Computed values

| crystal | space group | case | method | remark | mean radial displacement of the defect's first coordination shell (positive outward) [angstrom] | maximum atomic displacement in the host lattice [angstrom] |
|---|---|---|---|---|---|---|
| Ba₂InGa₃ | No. 69 | neutral Ga vacancy (VGa) (site 2 of 2), 24-atom simulation cell | r2SCAN | - | 0.163 | 0.224 |
| Cs₃KS₂ | No. 115 | neutral Cs-on-K antisite defect (CsK), 24-atom simulation cell | r2SCAN | - | 0.087 | 0.088 |
| Cr₃GaTiSe₈ | No. 160 | neutral Ti-on-Cr antisite defect (TiCr), 26-atom simulation cell | r2SCAN | - | 0.039 | 0.130 |
| Ga8TeSe3S4 | Pm | neutral Ga-on-Se antisite (site 2 of 3), 32-atom cell | r²SCAN+D3(BJ) | - | 0.071 | 0.141 |
| HfIr₃B₄ | No. 147 | neutral Hf vacancy (VHf), 48-atom simulation cell | r2SCAN | - | -0.059 | 0.143 |
| Ca₂Pt₄ZnSi₃ | No. 115 | neutral Pt vacancy (VPt) (site 1 of 3), 40-atom simulation cell | r2SCAN | - | -0.043 | 0.096 |
| Ta₃VN₄ | No. 187 | neutral Ta-on-vanadium antisite defect (Ta_V), 32-atom simulation cell | r2SCAN | - | 0.027 | 0.047 |
| In4GaB2As7 | Imm2 | neutral In vacancy (site 1 of 2), 28-atom cell | r2SCAN | - | -0.256 | 0.454 |
| Hf₂VN₃ | No. 164 | neutral N vacancy (Vac_N) (next to 6 Hf), 24-atom simulation cell | r2SCAN | doubtful | -0.013 | 0.040 |
| Mg3Y3AuCu2 | P31m | neutral Au-on-Cu antisite, 27-atom cell | r2SCAN | - | 0.021 | 0.027 |
| ZrNi₂Zn₃ | No. 191 | neutral Zr-on-Zn antisite defect (ZrZn), 36-atom simulation cell | r2SCAN | doubtful: the cell, or its vacuum, may be too small for this result | 0.058 | 0.801 |
| MgCdZn4Te6 | Pmm2 | neutral Te vacancy (site 5 of 6), 24-atom cell | r2SCAN | - | -0.244 | 1.155 |
| Cs₄HClBr₂ | No. 10 | neutral Br vacancy (VBr) (site 2 of 2), 32-atom simulation cell | HSE06 | - | 0.036 | 0.038 |
| K2HN3C3O3 | Cmcm | neutral C vacancy (site 1 of 2), 24-atom cell | HSE06 | - | -0.491 | 1.679 |
| Ti4TaAl5 | P2/m | neutral Ti-on-Al antisite (site 1 of 3), 30-atom cell | r2SCAN | - | -0.014 | 0.062 |
| Y₂Ir₃PtSi₄ | No. 115 | neutral Y vacancy (VY), 30-atom simulation cell | r2SCAN | - | -0.017 | 0.081 |